CsAuSe3 in C2/c, +2.4% [001]/[010] shear strain / DFT-PBEsol (remark: doubtful) / low-frequency dielectric constant 12.1
PbMg4SeTe4 in I4/mmm / DFT-PBEsol (remark: doubtful) / low-frequency dielectric constant 33.4
SrY2Se4 in Fd-3m / DFT-PBEsol / low-frequency dielectric constant 12.9
BaAgO4 in P-1 / DFT-PBEsol (remark: doubtful: it relaxed to a cell whose proportions differ from the given one's by over 8%) / low-frequency dielectric constant 12.2
MgCdZn2S4 in R3m, -1.2% uniaxial strain parallel to [11-20] / DFT-PBEsol / low-frequency dielectric constant 8.7
scheelite-type LaAsO4 / DFT-r2SCAN / low-frequency dielectric constant 14.5
Ba2ZnF6 in P-3m1, +1.5% uniaxial deformation along [0001], cell otherwise fixed / DFT-PBEsol / low-frequency dielectric constant 17.8
CdGa2Te4 in P-42m / DFT-PBEsol (remark: doubtful) / low-frequency dielectric constant 13.7